We ran r²SCAN ΔSCF on an In atom (neighbours O at 2.13, 2.15, 2.17, 2.25 and 2.38 Å; H at 1.92 Å; nearest metal Ga at 3.14 Å; 1.92 Å from the defect) at an O vacancy holding two H (charge +2; as one H on metal and a hydroxyl; the missing O was bonded to 3 In and 1 Zn; nearest metals In at 2.1 Å, In at 2.1 Å, In at 2.6 Å, Zn at 2.7 Å and Ga at 3.2 Å) in InGaZnO4 quenched into the amorphous state at 3 K ps⁻¹ (remark: not checked against measurements; a learned potential made the glass; without the cell's charged background, about 0.2 eV higher per unit of positive charge) and found that its In 3d core-level shift (CLS) from the mean In binding energy in the pristine film is 0.13 eV.
We ran r²SCAN+rVV10 on the reaction O-H* + Hf(NMe2)4 → O-Hf(NMe2)3* + HNMe2 (Hf(NMe2)4 = tetrakis(dimethylamido)hafnium) at a full inhibitor layer of aniline (bound by aniline + OH* → C6H6N* + H2O; 4.2 per nm²) on OH-terminated amorphous HfO2 (6.7 OH nm⁻²) (1.19 nm² cell) (remark: a surface atom is drawn up, over an unknown barrier; an unconfirmed saddle; one patch of a glass that a learned potential made) and found that its QTAIM charge of the reacting O atom at the transition state is -1.29 e, its QTAIM charge of the reacting H atom at the transition state is 0.58 e, its QTAIM charge of the reacting Hf atom at the transition state is 2.45 e and its QTAIM charge of the reacting N atom at the transition state is -1.25 e.